First-principles data

DFT-r2SCAN gives La<sub>4</sub>Ag<sub>2</sub>CdGa intermetallic in R-3m a mean atomic volume of 28 Å3/atom.
rigid-ion Morse (force field) predicts that GeO<sub>4</sub>Sr<sub>2</sub> in I4/mmm has a bulk modulus of 130 GPa.
GW (G₀W₀@PBE) gives lonsdaleite (C) in P63/mmc a calculated E<sub>gap</sub> of 4.7 eV. Experimentally, C (phase not stated) has a band gap of 5.2 eV.
DFT-r2SCAN gives GeSiY in Cmcm a DOS within ~0.2 eV of E<sub>F</sub> of 0.415 states/eV per atom, an arithmetic mean of the Voigt and Reuss shear moduli of 53.54 GPa, a polycrystalline Young's modulus (Hill) of 132.0 GPa, a Hill-averaged Poisson ratio of 0.233, a polycrystalline longitudinal sound velocity of 5.534 km s⁻¹ and a polycrystalline transverse sound velocity of 3.265 km s⁻¹.